Relaxed structures from a DFT study of Ni on In's site at the perfect screw dislocation in InP (F-43m)

They can include metastable forms and reference structures, such as a clean host or a free molecule. Learned potentials proposed many of the starting structures, and made any amorphous part.

The defect in the dipole's cell (In287NiP288, net moment 1 μB), relaxed in r2SCAN:
576
Lattice="22.1075 -20.4519 2.0873 21.4886 20.4519 -2.0897 0 0 16.707" pbc="T T T"
In 31.327 10.625 -1.021
P 14.399 9.724 -0.796
P 28.898 9.841 -0.795
In 14.392 7.168 -0.704
P 26.494 6.428 -0.603
P 21.648 9.808 -0.57
In 16.802 10.604 -0.638
In 24.059 10.678 -0.612
P 16.799 13.164 -0.609
In 26.461 14.108 -0.636
P 19.25 6.381 -0.543
In 21.659 7.25 -0.522
P 24.049 13.237 -0.539
In 19.208 14.026 -0.511
In 19.282 3.827 -0.382
P 19.187 16.577 -0.345
In 21.583 17.463 -0.323
In 17.103 0.405 -0.044
In 42.366 0.42 0.03
P 21.491 20.009 -0.021
In 6.017 0.497 0.11
In 31.41 0.549 0.23
P 26.769 -3.792 0.407
In 14.7 -3.078 0.415
P 5.916 3.037 0.418
In 29.182 -2.908 0.514
In 37.331 3.652 0.46
P 34.982 2.507 0.632
P 12.349 -4.053 0.741
In 8.325 3.851 0.681
In 12.286 -6.572 0.822
P 8.329 6.419 0.784
P 31.638 -7.201 0.857
In 32.568 7.193 0.914
P 10.751 9.786 1.016
P 32.557 9.762 1.027
In 10.746 7.219 1.13
P 9.84 -7.264 1.186
In 34.032 -6.347 1.227
In 13.173 10.602 1.246
P 33.996 -3.75 1.328
In 30.135 3.95 1.328
P 30.122 6.483 1.251
In 27.694 10.698 1.325
P 13.231 2.89 1.38
P 15.616 6.341 1.421
P 27.695 13.262 1.416
In 15.562 14.066 1.436
In 36.403 -2.901 1.545
P 11.149 -0.616 1.524
In 18.024 7.211 1.529
In 25.284 7.281 1.49
P 18.016 9.771 1.465
P 25.279 9.84 1.465
In 20.427 10.636 1.52
P 4.941 -3.784 1.647
In 7.341 -2.88 1.567
P 27.749 3.015 1.627
In 15.628 3.781 1.584
P 22.875 6.408 1.573
P 20.415 13.193 1.577
In 22.822 14.065 1.569
P 36.179 -0.301 1.711
P 20.497 2.969 1.738
In 22.898 3.851 1.728
P 22.788 16.618 1.749
In 13.459 0.381 2.005
In 27.756 0.452 1.958
P 18.207 -0.467 2.113
P 25.373 -0.414 2.053
In 20.599 0.424 2.061
In 38.664 0.399 2.085
In 2.38 0.456 2.087
P 7.232 -0.358 2.177
P 20.8 -17.487 2.41
In 23.202 -16.599 2.416
P 23.109 -3.837 2.389
In 18.285 -3.017 2.386
In 25.513 -2.951 2.444
P 15.886 -3.898 2.528
P 38.642 2.931 2.511
In 4.716 3.877 2.524
P 23.178 -14.044 2.567
In 18.298 -13.3 2.61
In 25.587 -13.174 2.646
In 20.723 -9.839 2.615
P 20.726 -7.277 2.559
In 23.133 -6.393 2.566
P 15.886 -14.21 2.717
P 18.314 -10.73 2.67
P 25.589 -10.614 2.673
P 28.007 -7.176 2.722
In 15.894 -6.455 2.667
P 30.469 -3.754 2.711
In 11.037 -3.024 2.7
In 27.997 -9.736 2.814
P 9.552 3.124 2.841
In 33.81 3.699 2.782
In 13.486 -9.871 2.887
P 13.491 -7.314 2.923
In 30.428 -6.325 2.907
P 33.787 6.286 2.941
In 9.481 0.587 3.093
In 31.298 0.586 3.159
In 31.336 10.653 3.152
P 35.282 -7.291 3.292
In 8.629 -6.339 3.318
P 11.983 6.351 3.27
P 31.36 3.118 3.391
In 11.988 3.778 3.393
In 28.909 7.286 3.382
P 14.379 9.772 3.381
P 28.91 9.846 3.39
P 8.663 -3.763 3.519
In 32.843 -3.01 3.521
In 14.393 7.206 3.474
In 16.788 10.636 3.526
P 16.771 13.204 3.543
In 26.457 14.098 3.535
P 37.646 -3.809 3.63
P 19.241 6.364 3.634
P 26.499 6.434 3.571
P 21.644 9.798 3.608
In 24.054 10.669 3.566
P 24.047 13.228 3.638
P 16.854 2.921 3.72
In 26.524 3.877 3.7
In 21.65 7.24 3.653
In 19.189 14.045 3.663
In 40.067 -3 3.827
In 3.701 -2.949 3.782
P 24.122 3.004 3.828
In 19.262 3.805 3.798
P 19.154 16.601 3.827
In 21.559 17.478 3.858
P 39.982 -0.455 4.106
P 29.048 -0.359 4.059
In 16.899 0.382 4.137
In 35.283 0.412 4.107
In 24.208 0.458 4.132
P 3.529 -0.415 4.169
P 21.825 -0.44 4.157
In 42.378 0.426 4.161
P 21.449 20.024 4.167
P 14.459 -0.489 4.251
In 5.903 0.454 4.254
P 24.422 -17.45 4.484
In 19.562 -16.646 4.516
P 19.504 -3.875 4.482
In 21.902 -2.987 4.459
In 19.521 -6.43 4.644
P 26.746 -3.783 4.582
In 14.636 -3.036 4.589
P 5.941 3.018 4.598
P 19.547 -14.091 4.682
P 26.801 -14.02 4.74
In 21.955 -13.211 4.66
P 21.953 -10.653 4.706
In 24.363 -9.778 4.746
P 17.118 -7.311 4.738
P 24.36 -7.219 4.675
In 29.147 -2.88 4.664
P 32.988 -0.609 4.685
In 37.422 3.781 4.652
In 14.702 -13.305 4.833
In 17.116 -9.869 4.771
In 26.77 -6.342 4.776
P 35.029 2.892 4.843
In 29.209 -13.168 4.926
P 14.713 -10.747 4.928
P 29.208 -10.613 4.919
P 12.196 -3.784 4.889
In 8.324 3.964 4.903
P 31.635 -7.247 5.039
In 12.233 -6.379 4.989
P 8.315 6.497 4.975
In 32.552 7.187 5.076
In 31.628 -9.805 5.153
P 10.75 9.793 5.199
P 32.552 9.758 5.193
In 10.753 7.23 5.307
P 9.836 -7.228 5.364
In 34.081 -6.56 5.4
P 30.13 6.413 5.439
P 34.147 -4.044 5.479
In 30.129 3.847 5.543
In 13.17 10.599 5.467
In 27.683 10.698 5.498
P 13.213 2.829 5.592
P 15.607 6.321 5.589
P 18.007 9.776 5.626
P 25.275 9.831 5.641
P 27.678 13.254 5.595
In 7.361 -2.926 5.72
P 22.872 6.406 5.747
In 18.014 7.21 5.699
In 25.28 7.272 5.666
In 20.422 10.64 5.692
P 20.411 13.2 5.743
In 15.574 14.007 5.653
In 22.822 14.073 5.741
P 4.946 -3.8 5.819
In 36.494 -3.052 5.786
P 27.719 3.037 5.808
In 15.614 3.753 5.769
P 20.499 2.968 5.908
In 22.901 3.851 5.898
P 22.79 16.631 5.916
In 9.452 0.549 6.049
P 36.564 -0.509 6.109
In 27.83 0.499 6.119
P 18.203 -0.479 6.207
P 25.429 -0.395 6.242
In 20.587 0.419 6.195
P 7.111 -0.419 6.31
In 38.898 0.407 6.273
In 2.358 0.456 6.301
In 13.356 0.344 6.437
In 18.272 -3.025 6.543
P 20.799 -17.483 6.575
In 23.2 -16.603 6.584
P 23.121 -3.824 6.578
In 25.524 -2.933 6.633
P 23.18 -14.048 6.739
P 20.736 -7.257 6.744
In 23.144 -6.381 6.749
P 15.876 -3.912 6.658
P 38.688 2.933 6.68
In 4.711 3.876 6.676
In 18.334 -13.246 6.79
In 25.588 -13.175 6.823
P 25.582 -10.618 6.847
In 20.74 -9.815 6.797
In 15.892 -6.468 6.824
P 15.927 -14.113 6.906
P 18.332 -10.688 6.855
P 27.989 -7.203 6.892
P 30.415 -3.793 6.851
P 32.969 -0.61 6.948
In 13.481 -9.876 7.02
In 27.995 -9.761 6.986
P 13.48 -7.316 7.018
P 9.539 2.986 6.973
In 33.743 3.781 7.023
In 30.404 -6.352 7.069
In 11.043 -3.132 7.131
P 33.771 6.347 7.135
In 31.327 10.631 7.328
In 32.845 -3.124 7.441
P 11.967 6.341 7.444
In 8.609 -6.36 7.508
In 11.938 3.774 7.546
In 28.898 7.294 7.53
P 35.273 -7.297 7.556
P 11.15 -0.615 7.613
P 31.347 2.993 7.611
P 14.396 9.724 7.558
P 28.899 9.845 7.557
P 8.614 -3.8 7.731
P 26.495 6.43 7.749
In 14.39 7.167 7.65
In 16.799 10.604 7.714
In 24.059 10.677 7.74
P 16.791 13.164 7.746
In 26.461 14.106 7.716
P 19.25 6.383 7.806
In 21.659 7.25 7.83
P 21.647 9.809 7.78
P 24.048 13.237 7.812
In 19.198 14.031 7.845
P 37.662 -3.89 7.899
P 16.887 2.935 7.9
In 26.512 3.874 7.905
In 40.059 -3.016 8.032
In 3.708 -2.936 7.952
P 24.109 3.004 8.007
In 19.283 3.828 7.969
P 19.168 16.585 8.015
In 21.567 17.468 8.037
In 35.17 0.352 8.11
P 21.777 -0.432 8.327
P 28.934 -0.411 8.282
In 17.106 0.406 8.308
In 24.173 0.456 8.285
P 14.773 -0.534 8.402
P 39.983 -0.475 8.381
P 3.596 -0.398 8.355
In 42.365 0.421 8.388
P 21.448 20.011 8.364
In 6.003 0.493 8.471
In 31.278 0.554 8.523
In 21.883 -2.979 8.632
P 24.413 -17.446 8.662
In 19.592 -16.628 8.697
P 19.481 -3.863 8.656
In 21.97 -13.206 8.836
In 19.51 -6.419 8.822
P 26.758 -3.796 8.764
In 14.702 -3.077 8.767
P 5.91 3.034 8.775
In 37.415 3.752 8.803
P 19.564 -14.077 8.857
P 26.803 -14.018 8.918
P 21.962 -10.65 8.883
In 24.37 -9.778 8.926
P 17.102 -7.29 8.92
P 24.364 -7.221 8.855
In 29.172 -2.919 8.867
In 14.698 -13.26 9.019
In 17.107 -9.85 8.952
In 26.773 -6.351 8.952
P 35.017 2.826 8.972
In 8.32 3.847 9.036
In 29.206 -13.145 9.137
P 14.691 -10.695 9.108
P 29.213 -10.59 9.108
P 12.351 -4.051 9.092
P 8.325 6.416 9.14
P 31.63 -7.214 9.213
In 12.289 -6.57 9.173
In 31.639 -9.783 9.335
In 32.558 7.224 9.277
P 10.746 9.78 9.374
P 32.556 9.786 9.385
P 9.842 -7.26 9.536
In 10.743 7.213 9.486
In 34.026 -6.365 9.586
P 30.118 6.497 9.606
In 13.169 10.591 9.604
P 33.991 -3.773 9.685
P 13.231 2.889 9.735
In 30.125 3.965 9.677
In 27.697 10.697 9.68
P 15.616 6.339 9.774
In 25.287 7.281 9.845
P 18.016 9.767 9.816
P 25.281 9.84 9.817
P 27.698 13.261 9.769
In 15.568 14.017 9.824
In 7.341 -2.883 9.92
P 11.15 -0.617 9.877
In 15.629 3.779 9.937
P 22.877 6.408 9.925
In 18.024 7.208 9.88
In 20.426 10.635 9.872
P 20.415 13.192 9.927
In 22.822 14.064 9.921
P 4.94 -3.786 9.998
In 36.429 -3.022 9.974
P 27.743 3.022 9.983
P 20.498 2.971 10.09
In 22.899 3.852 10.084
P 22.786 16.617 10.099
P 36.251 -0.482 10.325
In 27.716 0.462 10.332
P 25.344 -0.413 10.417
In 13.46 0.379 10.358
In 20.601 0.426 10.417
P 18.208 -0.464 10.467
P 7.231 -0.361 10.531
In 38.681 0.385 10.453
In 2.348 0.453 10.457
P 23.107 -3.833 10.745
In 18.287 -3.014 10.741
P 20.806 -17.483 10.761
In 23.206 -16.596 10.769
In 25.51 -2.948 10.801
P 23.182 -14.042 10.921
P 20.731 -7.264 10.914
In 23.138 -6.386 10.923
P 15.888 -3.894 10.882
P 38.65 2.925 10.857
In 4.709 3.875 10.881
In 18.331 -13.258 10.962
In 25.589 -13.173 11
P 18.329 -10.698 11.024
P 25.59 -10.612 11.027
In 20.738 -9.822 10.97
In 15.897 -6.449 11.022
P 15.921 -14.136 11.066
P 28.006 -7.174 11.076
P 30.47 -3.749 11.064
In 11.039 -3.026 11.053
In 13.49 -9.861 11.243
In 27.998 -9.734 11.168
P 9.55 3.123 11.195
In 33.793 3.761 11.17
P 13.493 -7.305 11.278
In 30.427 -6.322 11.259
P 33.791 6.329 11.305
In 9.481 0.586 11.443
In 31.303 0.593 11.492
In 31.34 10.648 11.521
P 11.982 6.347 11.625
P 35.277 -7.303 11.655
In 8.633 -6.345 11.674
P 31.357 3.126 11.735
In 11.987 3.775 11.747
In 28.913 7.288 11.745
P 14.38 9.765 11.738
P 28.911 9.847 11.749
In 14.392 7.2 11.829
P 8.665 -3.768 11.871
In 32.847 -3.011 11.881
P 26.502 6.438 11.929
In 16.795 10.613 11.889
In 24.056 10.668 11.918
P 16.786 13.174 11.919
In 26.46 14.096 11.887
P 19.242 6.363 11.987
In 21.651 7.239 12.006
P 21.645 9.797 11.958
P 24.049 13.226 11.987
In 19.196 14.036 12.02
P 37.653 -3.875 12.055
In 3.7 -2.952 12.134
P 16.854 2.92 12.074
In 26.525 3.882 12.06
In 40.053 -3.012 12.201
P 24.124 3.007 12.186
In 19.262 3.804 12.151
P 19.163 16.591 12.186
In 21.565 17.471 12.213
P 29.05 -0.345 12.403
P 39.891 -0.471 12.538
P 3.526 -0.417 12.522
P 21.822 -0.437 12.518
In 16.898 0.382 12.492
In 24.204 0.461 12.503
P 21.448 20.017 12.523
P 14.459 -0.489 12.605
In 35.266 0.363 12.607
In 42.31 0.413 12.558
In 5.901 0.453 12.606
P 24.414 -17.451 12.843
P 19.504 -3.871 12.838
In 21.902 -2.984 12.815
In 19.568 -16.647 12.87
P 26.754 -3.775 12.937
In 14.635 -3.036 12.944
P 19.553 -14.09 13.034
In 21.961 -13.21 13.015
P 24.367 -7.214 13.03
In 19.523 -6.426 13
In 29.153 -2.861 13.016
P 5.939 3.017 12.952
In 37.431 3.771 13.001
P 26.797 -14.021 13.096
P 21.959 -10.65 13.061
In 17.122 -9.86 13.127
In 24.369 -9.774 13.102
P 17.12 -7.303 13.095
In 26.777 -6.334 13.131
P 32.958 -0.613 13.082
In 14.716 -13.288 13.193
P 12.195 -3.784 13.245
P 35.038 2.876 13.177
In 29.205 -13.168 13.282
P 14.718 -10.734 13.285
P 29.205 -10.611 13.274
In 12.233 -6.379 13.347
In 8.323 3.963 13.257
P 8.314 6.497 13.329
P 31.632 -7.245 13.391
In 31.625 -9.804 13.509
In 32.568 7.161 13.466
P 32.557 9.738 13.563
P 10.751 9.795 13.552
P 9.838 -7.232 13.725
In 10.752 7.231 13.661
In 34.077 -6.564 13.76
P 34.134 -4.047 13.843
P 30.135 6.405 13.799
In 13.171 10.598 13.82
P 13.213 2.827 13.946
In 30.137 3.838 13.903
P 15.608 6.317 13.944
In 27.683 10.698 13.855
In 25.279 7.273 14.022
P 18.014 9.764 13.988
P 25.273 9.832 13.996
In 20.426 10.634 14.046
P 27.678 13.254 13.951
In 15.577 14.004 14.011
In 7.366 -2.928 14.071
In 15.614 3.751 14.123
P 22.871 6.408 14.102
In 18.016 7.201 14.056
P 20.421 13.193 14.097
In 22.83 14.069 14.093
P 4.951 -3.802 14.168
In 36.463 -3.041 14.169
P 27.726 3.035 14.165
P 20.499 2.969 14.263
In 22.9 3.853 14.254
P 22.804 16.625 14.266
In 9.458 0.549 14.398
In 27.86 0.497 14.489
P 18.2 -0.48 14.563
P 25.449 -0.389 14.602
In 20.584 0.42 14.554
P 7.118 -0.42 14.657
In 38.745 0.367 14.726
In 2.357 0.456 14.652
P 36.346 -0.527 14.77
In 13.355 0.343 14.791
P 20.783 -17.491 14.939
In 23.189 -16.609 14.943
P 23.125 -3.822 14.933
In 18.27 -3.025 14.899
P 15.874 -3.914 15.014
In 25.528 -2.929 14.987
P 38.654 2.907 15.049
In 4.709 3.877 15.029
P 23.178 -14.051 15.097
In 18.335 -13.252 15.143
P 20.738 -7.258 15.098
In 23.146 -6.379 15.103
In 25.586 -13.171 15.179
P 18.334 -10.693 15.209
P 25.589 -10.611 15.202
In 20.741 -9.817 15.151
P 28.012 -7.18 15.245
In 15.89 -6.47 15.181
P 30.457 -3.737 15.203
P 15.93 -14.123 15.26
In 28.003 -9.744 15.34
P 33.251 -0.483 15.34
P 9.541 2.986 15.324
In 13.482 -9.881 15.381
P 13.478 -7.321 15.376
In 30.431 -6.311 15.421
In 33.781 3.642 15.401
In 11.043 -3.132 15.486
P 33.789 6.247 15.508
In 32.89 -3.03 15.802
P 11.969 6.342 15.797
P 35.275 -7.297 15.911
In 8.609 -6.361 15.865
In 11.939 3.775 15.899
In 28.899 7.288 15.888
P 11.149 -0.616 15.968
P 31.352 2.967 15.967
P 8.614 -3.801 16.086
P 37.668 -3.892 16.253
In 3.718 -2.937 16.301
P 16.886 2.935 16.255
In 26.516 3.872 16.259
In 40.066 -3.025 16.389
P 24.111 3.004 16.36
Ni 35.132 0.311 16.488
P 29.031 -0.4 16.624
In 24.18 0.455 16.64
P 39.988 -0.487 16.748
P 3.614 -0.397 16.694
P 21.782 -0.433 16.681
P 14.771 -0.535 16.756
P 24.411 -17.447 17.017
P 19.48 -3.867 17.009
In 21.883 -2.981 16.985
In 19.565 -16.651 17.059
P 19.55 -14.097 17.213
In 21.957 -13.216 17.192
P 21.958 -10.658 17.237
P 24.368 -7.222 17.207
In 19.507 -6.425 17.176
P 26.804 -14.016 17.272
In 17.102 -9.864 17.307
In 24.367 -9.78 17.28
P 17.099 -7.302 17.274
In 26.779 -6.348 17.305
In 14.69 -13.291 17.379
In 29.206 -13.141 17.489
P 14.688 -10.722 17.465
P 29.216 -10.584 17.461
In 31.642 -9.773 17.686
